First-principles data

* NbC (No. 225), (111) surface plane, C atom 2.29 Å beneath the outermost atom on one side of a stepped slab, thickness 15.5 Å, in-plane cell 6.34 Å × 6.34 Å, cell angle 60°: r²SCAN partial charge from Bader analysis -1.60 e, minimum C-Nb distance 2.066 Å
* TaC (No. 225), (110) surface plane, 15.8 Å thick slab, stepped cleavage, 4.46 × 6.31 Å surface cell, Ta atom 0.23 Å below the topmost atom: r²SCAN (remark: may depend on the slab's thickness; r2SCAN probably overstates the clean faces' magnetism) partial charge from Bader analysis 1.81 e, minimum Ta-C distance 2.017 Å
* Si (No. 227), (210) surface plane, 18.2 Å slab, with a stepped cut in a cell of 6.66 × 10.18 Å at 103°, for the Si atom 1.25 Å below the outermost atom: r²SCAN partial charge from Bader analysis 0.01 e, minimum Si-Si distance 2.345 Å
* HfO2 (P21/c), (001) surface, baddeleyite structure, axes a < b < c, β = 100°, 15.6 Å slab, cut between atomic planes 0.21 Å apart, with O outermost on both sides, reconstructed in a cell of 5.11 × 10.36 Å, on one of the slab's two faces, for the Hf atom 0.91 Å below the outermost atom: r²SCAN partial charge from Bader analysis 2.58 e, minimum Hf-O distance 1.93 Å
* TiC (Fm-3m), (111) surface, 17.5 Å slab, with a stepped cut in a cell of 6.12 × 6.12 Å at 60°, for the outermost C atom: r²SCAN (remark: r2SCAN probably overstates the clean faces' magnetism) partial charge from Bader analysis -1.00 e, minimum C-C distance 1.347 Å, magnetic moment on the atom 0.01 Bohr magnetons
* MgO (No. 225), (211) surface plane, 15.4 Å thick slab, stepped cleavage, 5.93 × 7.27 Å surface cell, O atom 1.41 Å below the topmost atom: r²SCAN partial charge from Bader analysis -1.64 e, minimum O-Mg distance 1.9 Å
* NaCl (No. 225), (111) surface plane, Cl atom 1.31 Å beneath the outermost atom on one side of a stepped slab, thickness 16.2 Å, in-plane cell 7.92 Å × 7.92 Å, cell angle 60°: r²SCAN (remark: may depend on the slab's thickness) partial charge from Bader analysis -0.88 e, minimum Cl-Na distance 2.583 Å
* FeAl (No. 221), (100) surface plane, 17.0 Å slab, cut between atomic planes 1.42 Å apart, with Fe outermost on one side and Al on the other, reconstructed in a cell of 2.84 × 5.68 Å, on the side cut with Fe outermost, for the Fe atom 0.22 Å below the outermost atom: r²SCAN (remark: a lower, probably false magnetic state was set aside) partial charge from Bader analysis -0.80 e, minimum Fe-Fe distance 2.318 Å
* CdTe (No. 216), (111) surface plane, Cd atom 2.11 Å beneath the outermost atom on one side of a stepped slab, thickness 18.9 Å, in-plane cell 9.27 Å × 9.27 Å, cell angle 60°: r²SCAN (remark: may depend on the slab's thickness) partial charge from Bader analysis 0.58 e, minimum Cd-Te distance 2.787 Å